Computed values

| Compound | Symmetry | Theory | Remark | Formation energy [eV/atom] |
|---|---|---|---|---|
| Sc4As3Te | Cmmm | r²SCAN+rVV10 | doubtful: it includes the strain energy of another functional's geometry | -1.57 |
| Al2Ga2N3P | Cmm2 | MS0 | - | -0.69 |
| CaNiGeSi2 | I4mm | r2SCAN meta-GGA | - | -0.47 |
| B2SeSnV4 | P-6m2 | MS2 | doubtful: it includes the strain energy of another functional's geometry | -0.42 |
| AgCuSc2S4 | I-42m | HSE06 hybrid DFT | - | -1.33 |
| Au5Fe | Cmmm | DFT (PBEsol) | - | 0.11 |
| OSc2 | P63mc | r²SCAN+D3(BJ)-ATM | - | -2.13 |
| Pb5ZnSe6 | C2/m | DFT-LDA | doubtful: it includes the strain energy of another functional's geometry | -0.46 |